unsupported ultrathin film of alpha-phase Al2O3 (corundum, R-3c) consisting of 8 cation layers parallel to (0001), Miller indices refer to a 4.8 × 4.8 × 13.0 Å cell, 1 O per 20 Å² cell on each surface replaced by 2 Cl each by r²SCAN+rVV10 (remark: not checked against measurements; the k-mesh can miss a band edge) -> electron affinity E_vac − E_C (bulk E_C, avg. of both faces) 2.86 eV
unsupported 6-cation-layer (010) slab cleaved from ferroelectric o-ZrO2 (Pca21), polar axis along [001], (1×2) surface cell, no adsorbates by one-shot HSE06 on r²SCAN+rVV10 orbitals and geometries (remark: not checked against measurements; the k-mesh can miss a band edge) -> EA (bulk band edge, higher-vacuum-level surface) 3.48 eV, EA (bulk band edge, lower-vacuum-level surface) 2.78 eV